First-principles data

Compound & System & Functional & Remark & Result \\
\hline
thermal atomic layer deposition of Mo on Mo(110) from Mo(CH$_{2}$CHCHCH$_{2}$)$_{3}$ and CH$_{3}$CH(CH$_{3}$)OH, with Mo(CH$_{2}$CHCHCH$_{2}$)$_{3}$ dosed first & doses: 10 Pa for 2 s then 100 Pa for 10 s, with 5 s purges & a mean-field microkinetic model on RPBE//rev-vdW-DF2 (worse than guessing on published processes) & this model missed its lab check; the precursor already loosens a ligand as it lands; the model has no sink for the precursor's carbon, so any that stays limits growth; no growth of Mo, with solid Mo2C favoured; that may be false, as this functional puts deposition too far uphill & net growth per cycle (GPC) of Mo at 100 °C 0.00 atoms/nm² \\
thermal ALD of MoSi2 on Si-terminated tetragonal MoSi2(112) from MoF6, then SiH3CH3 & doses: 10 Pa for 2 s then 100 Pa for 10 s, with 5 s purges & a mean-field microkinetic model on RPBE//rev-vdW-DF2 (worse than guessing on published processes) & this model missed its lab check; some by-products' volatility is assumed; saturation is unsure, as dense layers rebuild the surface; no growth of MoSi2; that may be false, as this functional puts deposition too far uphill; not yet steady & net growth per cycle (GPC) of Mo at 100 °C 0.00 atoms/nm²; net growth per cycle (GPC) of Si at 100 °C -0.025 atoms/nm²; net growth per cycle (GPC) of Mo at 200 °C 0.00 atoms/nm²; net growth per cycle (GPC) of Si at 200 °C 0.00 atoms/nm²; net growth per cycle (GPC) of Mo at 300 °C 0.00 atoms/nm²; net growth per cycle (GPC) of Si at 300 °C -0.079 atoms/nm² \\